Calculated properties

Q: What does r2SCAN meta-GGA give for a Zn atom (bonded to 4 O; 3.43 Å from the defect) at interstitial H (charge -1; as H on metal; nearest metals Zn at 1.7 Å, In at 1.9 Å, Zn at 2.8 Å, Zn at 3.0 Å and Zn at 3.4 Å) in a-In-Zn-O (cation ratio In:Zn = 2:1) (remark: not checked against measurements; a learned potential made the glass; usually not the lowest form at this charge; includes a lasting rearrangement of the glass; without the cell's charged background, about 0.2 eV higher per unit of positive charge; with the core hole its sign may differ)?
A: The ΔEB(Zn 1s, initial state) with respect to the pristine-film Zn average is -0.15 eV and the initial-state contribution to the Zn 1s binding energy shift, referenced to the same atom with no defect present is 0.05 eV.

Task: estimate the r2SCAN meta-GGA result for a Zn atom (bonded to 4 O; 2.33 Å from the defect) at interstitial H (charge -1; as a hydroxyl; nearest metals Zn at 2.3 Å, Ga at 2.5 Å, In at 2.7 Å, In at 3.0 Å and Ga at 3.1 Å) in amorphous 2:3:1 indium-gallium-zinc oxide (remark: not checked against measurements; a learned potential made the glass; it may ionize in a larger cell; metals trap two of the electrons, and in HSE06 such forms are almost never as stable as charge +1; includes a lasting rearrangement of the glass; without the cell's charged background, about 0.2 eV higher per unit of positive charge; with the core hole its sign may differ).
Answer: ΔEB(Zn 1s, initial state) with respect to the pristine-film Zn average -0.07 eV and initial-state contribution to the Zn 1s binding energy shift, referenced to the same atom with no defect present 0.03 eV